Simulation summary

compound & system & method & TS Al···H distance (bond cleavage) [Å] & magnitude of the imaginary vibrational wavenumber at the saddle point, slab kept rigid [cm⁻¹] & Bader charge on the adsorbate in the transition state (net) [e] & ZPE correction to the forward barrier [eV] \\
\hline
the reaction AlH2(acac)* → AlH(acac)* + H* on Al/Rh-terminated RhAl(110) & acac: acetylacetonate & rev-vdW-DF2 & 2.50 & 318 & 0.70 & -0.05 \\
AlH(CH3)Br_ads → Al(CH3)Br_ads + H_ads on aluminum-terminated Al3Ti(110) & - & rev-vdW-DF2 & 1.93 & 21 & -0.95 & -0.05 \\